First-principles data

Zn4Au5Ge in No. 123, (110) face, 9.1 Å thick film / hybrid DFT (HSE06) (remark: doubtful) / D(E) averaged from about 0.2 eV below to about 0.2 eV above EF: 0.247 states/eV per atom
GaCu2Pt5 in No. 55, (100) face, 10.7 Å thick film / hybrid DFT (HSE06) / D(E) averaged from about 0.2 eV below to about 0.2 eV above EF: 0.471 states/eV per atom
Fe4TaHf5 in No. 123, (110) face, 6.6 Å thick film / DFT (PBEsol) / D(E) averaged from about 0.2 eV below to about 0.2 eV above EF: 1.074 states/eV per atom / near-EF spin polarization: -31.63 % / highest spin moment of any atom: 0.958 μB
Cu3SbTe4 in No. 121 / DFT (PBEsol) / D(E) averaged from about 0.2 eV below to about 0.2 eV above EF: 0.378 states/eV per atom / modulus of rigidity (Hill average): 18.50 GPa / polycrystalline Young's modulus (Hill): 50.13 GPa / c11: 75.21 GPa / c12: 50.00 GPa / c13: 48.72 GPa